Computed values

1. Ga8TeSe3S4, sheet: r2SCAN mean nearest-neighbor separation 2.414 Å, thickness t measured between outermost atomic centres 4.916 Å, unit-cell edge length a 7.438 Å, average distance from Se to its 3 nearest neighbors 2.439 Å, average distance from Te to its 3 nearest neighbors 2.608 Å
2. AlRe₂B₂ (No. 65), (1 1 0) facet, thickness t = 8.8 Å: LDA mean nearest-neighbor separation 2.074 Å, film thickness (nucleus to nucleus) 7.548 Å, closest atom–atom distance 1.771 Å
3. Zn₂HgCd₂S₅ (No. 160), (112̄0) facet, thickness t = 8.1 Å: PBE mean nearest-neighbor separation 2.409 Å, film thickness (nucleus to nucleus) 6.903 Å, closest atom–atom distance 2.278 Å
4. InGaAl2P4 (P3m1), (11-20) surface, 7.8 Å film: PBEsol mean nearest-neighbor separation 2.350 Å, film thickness (nucleus to nucleus) 6.722 Å, closest atom–atom distance 2.290 Å
5. Sn₂Co₂Th (No. 129), (1 0 0) facet, thickness t = 4.4 Å: PBEsol mean nearest-neighbor separation 2.469 Å, film thickness (nucleus to nucleus) 3.583 Å, closest atom–atom distance 2.326 Å
6. NbCrS₄ (No. 8), two-dimensional (2D) nanosheet, 1 layer thick: PBE+D3(BJ) mean nearest-neighbor separation 2.344 Å, thickness t measured between outermost atomic centres 3.151 Å, unit-cell edge length a 3.184 Å, unit-cell parameter b 5.497 Å
7. In₃Ni₂ (No. 164), (0001) facet, thickness t = 5.4 Å: PBE mean nearest-neighbor separation 2.699 Å, film thickness (nucleus to nucleus) 3.793 Å, closest atom–atom distance 2.687 Å
8. Nb₂TaC₃ (No. 139), (0 0 1) facet, thickness t = 6.7 Å: PBEsol mean nearest-neighbor separation 2.151 Å, film thickness (nucleus to nucleus) 4.569 Å, closest atom–atom distance 2.075 Å
9. BiBr3 (P-31m), sheet, 1 layer: PBE+D3(BJ) mean nearest-neighbor separation 2.891 Å, thickness t measured between outermost atomic centres 3.356 Å, unit-cell edge length a 7.165 Å
10. platinum(II) sulfide (No. 131), (1 0 1) facet, thickness t = 9.2 Å: PBE mean nearest-neighbor separation 2.285 Å, film thickness (nucleus to nucleus) 7.521 Å, closest atom–atom distance 2.242 Å
11. ordered ZnSe₀.₅Te₀.₅ (No. 160), (112̄0) facet, thickness t = 4.1 Å: r2SCAN mean nearest-neighbor separation 2.430 Å, film thickness (nucleus to nucleus) 2.763 Å, closest atom–atom distance 2.376 Å
12. NiPtSi₂ (No. 26), (0 1 0) facet, thickness t = 5.9 Å: PBE mean nearest-neighbor separation 2.325 Å, film thickness (nucleus to nucleus) 4.608 Å, closest atom–atom distance 2.300 Å
13. palladosilicide (palladium silicide), (101̄0) facet, thickness t = 11.2 Å: PBEsol mean nearest-neighbor separation 2.409 Å, film thickness (nucleus to nucleus) 9.639 Å, closest atom–atom distance 2.353 Å
14. AgBa₂Sb (No. 225), (1 1 0) facet, thickness t = 8.7 Å: PBEsol mean nearest-neighbor separation 3.470 Å, film thickness (nucleus to nucleus) 5.700 Å, closest atom–atom distance 3.416 Å
15. TiSrBaO₄ (No. 107), (1 0 0) facet, thickness t = 9.8 Å: PBEsol mean nearest-neighbor separation 2.125 Å, film thickness (nucleus to nucleus) 7.939 Å, closest atom–atom distance 1.854 Å
16. ordered MgS₀.₇₅Te₀.₂₅ (No. 156), (112̄0) facet, thickness t = 4.2 Å: PBEsol mean nearest-neighbor separation 2.444 Å, film thickness (nucleus to nucleus) 2.939 Å, closest atom–atom distance 2.329 Å